Relaxed structures from a DFT study of the In vacancy at the In core of the Lomer edge dislocation in InP (F-43m)

They can include metastable forms and reference structures, such as a clean host or a free molecule. Learned potentials proposed many of the starting structures, and made any amorphous part.

The defect in the dipole's cell (In279P280, charge +3), relaxed in r2SCAN:
559
Lattice="20.6708 -20.9767 -2.0937 20.6722 20.9767 2.0832 0 0 16.707" pbc="T T T"
In 9.706 -1.181 -0.104
In 20.699 -18.76 -0.003
P 22.862 -17.257 -0.005
P 18.729 -17.207 -0.005
In 21.262 -12.775 -0.006
In 25.405 -12.804 -0.007
In 17.207 -12.647 0
In 13.135 -12.456 0
P 23.352 -11.272 -0.01
P 27.55 -11.336 -0.007
P 19.283 -11.205 -0.004
P 11.022 -11.107 0.006
P 15.23 -11.099 0.005
In 8.944 -6.944 0
In 13.081 -6.908 -0.009
In 17.177 -6.829 -0.009
In 21.197 -6.744 -0.006
In 25.35 -6.728 -0.006
In 29.576 -6.638 -0.006
In 33.797 -6.642 -0.006
P 10.992 -5.528 -0.002
P 6.978 -5.386 -0.04
P 15.094 -5.421 -0.014
P 19.116 -5.23 -0.007
P 23.227 -5.224 -0.007
P 27.408 -5.17 -0.007
P 35.969 -5.175 -0.007
P 31.689 -5.055 -0.007
In 12.434 -1.233 0.003
In 16.348 -0.858 0.002
In 1.538 -0.784 0.006
In 5.689 -0.829 0.03
In 20.485 -0.77 -0.003
In 24.688 -0.736 -0.005
In 38.689 -0.737 -0.009
In 28.968 -0.645 -0.007
In 34.413 -0.646 -0.008
P 9.071 -2.525 2.011
P 20.229 -20.208 2.083
In 23.12 -15.775 2.083
In 18.999 -15.741 2.085
P 25.288 -14.319 2.082
P 21.109 -14.248 2.085
P 17.116 -14.079 2.089
In 19.29 -9.753 2.082
In 23.366 -9.766 2.081
In 27.543 -9.78 2.081
In 31.691 -9.786 2.081
In 11.025 -9.696 2.086
In 15.207 -9.683 2.085
P 8.92 -8.328 2.092
P 13.108 -8.303 2.085
P 25.444 -8.251 2.081
P 17.263 -8.248 2.081
P 21.313 -8.227 2.081
P 29.617 -8.197 2.081
In 11.004 -4.109 2.08
In 7.091 -4.008 2.079
In 14.988 -4.018 2.083
In 18.907 -3.774 2.085
In 23.018 -3.74 2.083
In 27.261 -3.658 2.082
In 36.118 -3.661 2.08
In 31.688 -3.504 2.081
P 12.969 -2.582 2.087
P 5.264 -2.289 2.093
P 16.794 -2.285 2.089
P 20.881 -2.223 2.084
P 25.045 -2.207 2.082
P 38.34 -2.209 2.079
P 29.363 -2.114 2.081
P 34.021 -2.115 2.08
In 8.544 2.031 2.118
In 13.563 2.017 2.094
In 4.214 2.198 2.104
In 17.848 2.182 2.086
In 22.019 2.21 2.084
In 26.108 2.247 2.083
In 37.282 2.251 2.08
In 29.921 2.757 2.081
In 33.472 2.759 2.082
P 11.036 3.228 2.089
P 6.48 3.604 2.083
P 15.594 3.616 2.087
P 19.863 3.721 2.085
P 23.99 3.763 2.083
P 27.813 4.068 2.082
P 35.579 4.073 2.081
P 31.696 4.472 2.082
In 8.942 8.043 2.097
In 13.109 8.043 2.099
In 17.32 8.171 2.085
In 21.459 8.198 2.086
In 25.509 8.316 2.084
In 29.586 8.516 2.085
P 11.024 9.622 2.088
P 15.171 9.64 2.088
P 19.37 9.706 2.086
P 23.44 9.771 2.088
P 27.484 9.867 2.088
In 17.348 14.237 2.086
In 21.487 14.194 2.099
In 25.567 14.161 2.066
P 19.476 15.74 2.088
P 23.573 15.694 2.129
In 20.7 -18.762 4.17
P 22.863 -17.257 4.17
P 18.73 -17.21 4.173
In 21.258 -12.77 4.173
In 25.404 -12.803 4.171
In 17.201 -12.638 4.173
In 13.132 -12.449 4.174
P 23.351 -11.27 4.174
P 27.549 -11.336 4.17
P 19.279 -11.198 4.174
P 11.022 -11.094 4.175
P 15.224 -11.086 4.174
In 8.953 -6.921 4.175
In 13.079 -6.898 4.174
In 17.186 -6.833 4.173
In 21.205 -6.748 4.17
In 25.355 -6.729 4.169
In 29.58 -6.639 4.168
In 33.801 -6.641 4.167
P 11.003 -5.507 4.174
P 6.95 -5.412 4.175
P 15.106 -5.429 4.173
P 19.126 -5.236 4.172
P 23.233 -5.226 4.171
P 27.412 -5.171 4.169
P 35.973 -5.174 4.168
P 31.692 -5.054 4.168
In 9.667 -1.227 4.174
In 12.404 -1.224 4.175
In 1.557 -0.765 4.176
In 5.719 -0.845 4.176
In 16.337 -0.848 4.173
In 20.486 -0.771 4.172
In 24.689 -0.737 4.171
In 38.693 -0.738 4.167
In 28.969 -0.646 4.17
In 34.415 -0.647 4.168
P 7.945 0.61 4.175
P 14.113 0.615 4.174
P 3.757 0.736 4.176
P 18.297 0.737 4.172
P 22.487 0.766 4.171
P 26.702 0.825 4.171
P 36.688 0.828 4.167
P 30.58 1.375 4.169
P 32.813 1.377 4.169
In 11.029 4.837 4.175
In 6.667 5.116 4.175
In 15.397 5.114 4.173
In 19.601 5.194 4.174
In 23.717 5.226 4.172
In 27.7 5.498 4.172
In 35.691 5.505 4.17
In 31.696 5.822 4.17
P 8.924 6.458 4.175
P 13.131 6.457 4.174
P 17.439 6.664 4.173
P 21.613 6.728 4.175
P 25.601 6.888 4.172
P 29.59 7.129 4.173
P 33.8 7.133 4.172
In 15.169 11.193 4.174
In 19.347 11.201 4.178
In 23.442 11.23 4.167
In 27.5 11.269 4.174
P 17.27 12.72 4.175
P 21.401 12.735 4.186
P 25.47 12.744 4.161
P 13.095 12.779 4.174
In 19.688 17.228 4.173
In 23.809 17.206 4.179
P 21.832 18.749 4.177
In 8.544 2.031 6.232
In 4.214 2.197 6.249
In 13.109 8.043 6.249
P 20.228 -20.208 6.261
In 23.125 -15.785 6.26
In 19.001 -15.74 6.258
P 21.116 -14.253 6.262
P 25.292 -14.323 6.271
P 17.118 -14.079 6.258
In 19.289 -9.751 6.263
In 23.363 -9.758 6.259
In 27.545 -9.776 6.255
In 31.693 -9.783 6.251
In 11.025 -9.696 6.263
In 15.206 -9.683 6.262
P 8.92 -8.328 6.258
P 13.108 -8.303 6.263
P 17.262 -8.247 6.266
P 21.31 -8.222 6.262
P 25.445 -8.249 6.259
P 29.619 -8.195 6.257
In 11.004 -4.109 6.269
In 7.091 -4.008 6.271
In 14.988 -4.018 6.264
In 18.907 -3.774 6.258
In 23.018 -3.74 6.259
In 27.261 -3.658 6.258
In 36.117 -3.662 6.256
In 31.688 -3.504 6.257
P 12.969 -2.582 6.262
P 9.071 -2.525 6.337
P 5.264 -2.289 6.258
P 16.795 -2.285 6.257
P 20.881 -2.224 6.26
P 25.045 -2.207 6.259
P 38.34 -2.209 6.255
P 29.363 -2.114 6.258
P 34.021 -2.115 6.256
In 13.563 2.017 6.253
In 17.847 2.181 6.259
In 22.019 2.209 6.26
In 26.107 2.245 6.259
In 37.283 2.25 6.255
In 29.921 2.755 6.257
In 33.472 2.757 6.257
P 11.036 3.228 6.26
P 6.48 3.604 6.268
P 15.594 3.615 6.259
P 19.862 3.718 6.261
P 23.99 3.762 6.26
P 27.813 4.065 6.258
P 35.579 4.07 6.257
P 31.696 4.469 6.257
In 8.942 8.043 6.253
In 17.32 8.168 6.262
In 21.469 8.208 6.261
In 25.511 8.319 6.259
In 29.59 8.522 6.258
P 11.024 9.622 6.261
P 15.172 9.64 6.259
P 19.37 9.701 6.262
P 23.451 9.787 6.26
P 27.487 9.87 6.259
In 17.355 14.239 6.261
In 21.512 14.229 6.26
In 25.546 14.15 6.258
P 19.481 15.746 6.26
P 23.597 15.741 6.259
In 20.708 -18.759 8.341
P 18.737 -17.207 8.348
In 21.263 -12.772 8.348
In 25.404 -12.79 8.348
In 17.207 -12.647 8.346
In 13.135 -12.456 8.347
P 23.35 -11.265 8.348
P 27.552 -11.33 8.345
P 19.283 -11.204 8.348
P 11.023 -11.107 8.343
P 15.23 -11.099 8.342
In 21.196 -6.742 8.35
In 25.351 -6.727 8.347
In 29.577 -6.638 8.345
In 33.797 -6.642 8.344
P 23.228 -5.223 8.349
P 27.409 -5.17 8.347
P 35.968 -5.175 8.343
P 31.689 -5.054 8.345
In 12.434 -1.233 8.346
In 16.348 -0.858 8.344
In 1.538 -0.785 8.347
In 5.689 -0.829 8.321
In 20.485 -0.771 8.347
In 24.688 -0.737 8.347
In 38.689 -0.738 8.343
In 28.968 -0.646 8.346
In 34.413 -0.648 8.345
P 14.128 0.613 8.337
P 3.737 0.74 8.336
P 18.298 0.738 8.349
P 22.486 0.766 8.348
P 26.701 0.825 8.348
P 36.687 0.83 8.344
P 30.58 1.375 8.346
P 32.813 1.378 8.346
In 11.057 4.899 8.287
In 6.671 5.119 8.342
In 15.401 5.103 8.346
In 19.6 5.192 8.347
In 23.717 5.225 8.348
In 27.7 5.498 8.345
In 35.693 5.505 8.343
In 31.697 5.821 8.345
P 8.925 6.47 8.347
P 13.153 6.48 8.343
P 21.612 6.726 8.346
P 25.6 6.887 8.346
P 29.591 7.129 8.344
P 33.801 7.133 8.342
In 15.167 11.19 8.348
In 19.347 11.203 8.344
In 27.5 11.269 8.344
P 17.268 12.719 8.348
P 21.401 12.736 8.334
P 13.096 12.78 8.349
In 19.688 17.228 8.348
In 23.809 17.205 8.34
P 21.832 18.748 8.342
P 22.89 -17.267 8.354
In 8.944 -6.944 8.351
In 13.081 -6.907 8.357
In 17.177 -6.828 8.355
P 10.992 -5.527 8.351
P 6.978 -5.386 8.39
P 15.093 -5.421 8.362
P 19.115 -5.229 8.352
P 7.956 0.622 8.363
P 17.438 6.661 8.353
In 23.442 11.231 8.351
P 25.47 12.744 8.357
In 9.706 -1.182 8.453
In 8.704 2.335 10.072
P 5.195 -2.406 10.325
P 20.205 -20.193 10.437
In 23.134 -15.778 10.436
In 19.005 -15.74 10.436
P 21.12 -14.253 10.436
P 25.295 -14.313 10.435
P 17.12 -14.079 10.437
In 19.296 -9.757 10.436
In 23.364 -9.757 10.436
In 27.547 -9.775 10.435
In 31.691 -9.782 10.434
In 11.026 -9.717 10.434
In 15.22 -9.705 10.433
P 8.92 -8.352 10.431
P 13.117 -8.337 10.426
P 17.267 -8.257 10.436
P 21.311 -8.222 10.437
P 25.446 -8.249 10.436
P 29.618 -8.193 10.435
In 18.886 -3.768 10.44
In 23.005 -3.737 10.438
In 27.254 -3.657 10.436
In 36.109 -3.666 10.433
In 31.683 -3.504 10.434
P 12.929 -2.591 10.446
P 16.762 -2.277 10.447
P 20.862 -2.22 10.44
P 25.035 -2.206 10.437
P 38.33 -2.211 10.43
P 29.357 -2.114 10.436
P 34.016 -2.115 10.433
In 13.6 1.983 10.43
In 4.226 2.161 10.409
In 17.847 2.179 10.436
In 22.016 2.209 10.436
In 26.106 2.247 10.436
In 37.286 2.252 10.431
In 29.921 2.758 10.433
In 33.473 2.758 10.434
P 11.102 3.313 10.415
P 15.593 3.613 10.446
P 19.859 3.718 10.438
P 23.988 3.762 10.437
P 27.812 4.067 10.435
P 35.582 4.072 10.433
P 31.698 4.471 10.434
In 13.107 8.045 10.436
In 8.95 8.06 10.425
In 17.321 8.174 10.436
In 21.459 8.2 10.433
In 25.509 8.317 10.433
In 29.586 8.516 10.431
P 11.029 9.63 10.437
P 15.17 9.64 10.437
P 19.371 9.708 10.435
P 23.44 9.772 10.429
P 27.485 9.867 10.429
In 17.348 14.236 10.436
In 21.487 14.195 10.422
P 19.475 15.74 10.432
P 23.573 15.694 10.39
In 11.019 -4.179 10.46
In 7.114 -4.009 10.513
In 14.973 -4.024 10.463
P 6.51 3.585 10.486
In 25.567 14.162 10.452
P 9.136 -2.493 10.693
In 20.708 -18.759 12.532
P 22.891 -17.268 12.518
P 18.737 -17.207 12.525
In 21.263 -12.773 12.524
In 25.404 -12.79 12.523
In 17.207 -12.647 12.526
In 13.135 -12.457 12.527
P 23.349 -11.265 12.523
P 27.552 -11.33 12.525
P 19.283 -11.203 12.525
P 11.023 -11.107 12.528
P 15.23 -11.098 12.527
In 8.954 -6.979 12.529
In 13.105 -6.966 12.528
In 17.195 -6.845 12.527
In 21.2 -6.744 12.526
In 25.351 -6.728 12.524
In 29.576 -6.638 12.524
In 33.795 -6.643 12.523
P 11.022 -5.592 12.528
P 6.934 -5.485 12.529
P 15.101 -5.456 12.528
P 19.118 -5.23 12.526
P 23.228 -5.223 12.525
P 27.408 -5.169 12.524
P 35.965 -5.175 12.522
P 31.688 -5.054 12.523
In 12.194 -1.361 12.528
In 5.114 -1.287 12.529
P 9.483 -1.262 12.528
In 1.474 -0.799 12.53
In 16.234 -0.849 12.527
In 20.442 -0.769 12.526
In 24.671 -0.736 12.525
In 38.672 -0.744 12.521
In 28.962 -0.644 12.524
In 34.408 -0.647 12.522
P 13.902 0.54 12.527
P 18.222 0.723 12.526
P 3.734 0.754 12.529
P 22.456 0.761 12.525
P 26.689 0.824 12.525
P 36.681 0.834 12.521
P 30.576 1.377 12.523
P 32.809 1.379 12.523
In 11.026 4.907 12.528
In 15.4 5.115 12.527
In 6.696 5.162 12.528
In 19.599 5.194 12.525
In 23.716 5.227 12.524
In 27.699 5.499 12.523
In 35.694 5.505 12.521
In 31.697 5.822 12.522
P 8.931 6.5 12.528
P 13.142 6.473 12.527
P 17.439 6.667 12.526
P 21.61 6.728 12.524
P 25.6 6.889 12.522
P 29.591 7.13 12.521
P 33.802 7.133 12.52
In 15.164 11.19 12.526
In 19.342 11.203 12.524
In 23.419 11.21 12.518
In 27.494 11.255 12.522
P 17.264 12.719 12.525
P 21.396 12.737 12.52
P 25.45 12.713 12.515
P 13.094 12.78 12.527
In 23.726 17.098 12.482
In 19.668 17.216 12.523
P 21.822 18.731 12.517
P 9.136 -2.494 14.363
In 7.114 -4.009 14.544
P 20.228 -20.206 14.613
In 23.126 -15.786 14.612
In 19.001 -15.74 14.615
P 21.117 -14.254 14.61
P 25.292 -14.324 14.6
P 17.118 -14.078 14.616
In 19.295 -9.758 14.615
In 23.364 -9.759 14.613
In 27.544 -9.777 14.615
In 31.692 -9.784 14.617
In 11.026 -9.717 14.621
In 15.22 -9.705 14.621
P 8.92 -8.352 14.626
P 13.118 -8.338 14.629
P 17.267 -8.258 14.617
P 21.312 -8.223 14.613
P 25.445 -8.249 14.613
P 29.618 -8.195 14.613
In 11.019 -4.179 14.596
In 14.973 -4.023 14.592
In 18.886 -3.768 14.612
In 23.005 -3.737 14.612
In 27.254 -3.656 14.612
In 36.109 -3.665 14.611
In 31.683 -3.504 14.612
P 12.928 -2.591 14.61
P 16.762 -2.277 14.606
P 20.862 -2.22 14.612
P 25.034 -2.206 14.612
P 38.33 -2.21 14.611
P 29.357 -2.113 14.611
P 34.016 -2.114 14.611
In 13.601 1.983 14.624
In 4.226 2.161 14.649
In 17.847 2.179 14.615
In 22.016 2.21 14.614
In 26.106 2.247 14.613
In 37.286 2.252 14.61
In 29.921 2.759 14.612
In 33.473 2.759 14.611
P 11.102 3.313 14.64
P 6.51 3.584 14.571
P 15.593 3.613 14.608
P 19.859 3.718 14.612
P 23.988 3.763 14.612
P 27.812 4.068 14.611
P 35.582 4.073 14.61
P 31.697 4.472 14.611
In 13.107 8.045 14.619
In 8.949 8.059 14.631
In 17.32 8.173 14.616
In 21.459 8.2 14.614
In 25.506 8.316 14.612
In 29.586 8.515 14.611
P 11.029 9.63 14.619
P 15.169 9.64 14.616
P 19.369 9.707 14.614
P 23.439 9.774 14.613
P 27.483 9.863 14.612
In 25.508 14.104 14.612
In 17.342 14.233 14.615
In 21.482 14.197 14.614
P 19.469 15.738 14.614
P 23.569 15.705 14.613
P 5.195 -2.406 14.734
In 8.704 2.335 14.984
P 7.956 0.623 16.694
P 14.128 0.613 16.717
P 3.737 0.74 16.723
P 18.298 0.739 16.703
P 22.486 0.767 16.702
P 26.701 0.827 16.701
P 36.687 0.831 16.697
P 30.58 1.376 16.699
P 32.813 1.379 16.699
In 6.672 5.118 16.715
In 15.402 5.104 16.708
In 19.599 5.192 16.703
In 23.716 5.226 16.702
In 27.699 5.499 16.7
In 35.693 5.505 16.7
In 31.697 5.823 16.7
P 8.925 6.47 16.709
P 13.153 6.48 16.712
P 17.438 6.663 16.701
P 21.61 6.726 16.702
P 25.599 6.889 16.701
P 29.59 7.13 16.702
P 33.801 7.134 16.7
In 15.164 11.189 16.706
In 19.342 11.202 16.705
In 23.42 11.21 16.707
In 27.494 11.254 16.703
P 17.264 12.718 16.705
P 21.396 12.737 16.707
P 25.45 12.713 16.709
P 13.094 12.78 16.706
In 23.725 17.098 16.744
In 19.668 17.217 16.705
P 21.822 18.732 16.71
In 11.058 4.899 16.769
